Simulation summary

Calculations on Ti solute in orthorhombic Rh1 Si1 (No. 62) (rich limits from the elemental reference phases or the onset of spontaneous vacancy formation, neglecting secondary compound phases) with r²SCAN (remark: this method missed its lab check; this route is in doubt) yield a Q (V_Rh mechanism, equilibrium, Rh-rich, from the most stable site) of 7.30 eV and an activation energy for Rh-vacancy-mediated diffusion at equilibrium under Si-rich conditions, referenced to the most stable site of 3.84 eV.
With optB86b-vdW on r2SCAN geometries, we obtain for Nb solute in cubic Al1 Rh1 (No. 221) (rich limits from the elemental reference phases or the onset of spontaneous vacancy formation, neglecting secondary compound phases) (remark: the same calculation in r2SCAN missed its lab check; this route is in doubt) a Q (V_Rh mechanism, equilibrium, Rh-rich, from the most stable site) of 7.65 eV and an activation energy for Rh-vacancy-mediated diffusion at equilibrium under Al-rich conditions, referenced to the most stable site of 3.29 eV.